amorphous SiO2 with 4.1 OH per nm², band of the Si-O stretch of OH bonded to Si (mixed with the motion of the slab's own bonds; the lower in wavenumber of 2 such; one mode per cell) at the reacting site after the step O-H* + SiMe3(NMe2) → O-SiMe2(NMe2)* + CH4, 1.5 nm² cell by r2SCAN+rVV10 (remark: one small patch, and a learned potential made the glass; the product may have lower forms) -> d_avg of the bonds involved in the stretching mode 1.625 Å
fully passivated Si(100)-2×1 with one NH2 on each dimer atom along one side of the row and one H on each along the other, band of the Si-N stretch of NH bonded to Mo and Si (mixed with the Mo-N stretch of NH bonded to Mo and Si; motion of the slab's own bonds; one mode per cell) at the reacting site after the step N-H* + MoO2Cl2 → N-MoO2Cl* + HCl, lateral cell size 1.2 nm² by r2SCAN+rVV10 (remark: the product may have lower forms) -> d_avg of the bonds involved in the stretching mode 1.772 Å, axial component of the bond's Cartesian interatomic force constant 14.6 eV/Å², weight of the assigned motion in the band 28 %